The (100) surface of OsSb2 (space group Pnnm) (8.9 Å film) was studied in DFT (LDA), where its work function Φ equals 4.66 eV.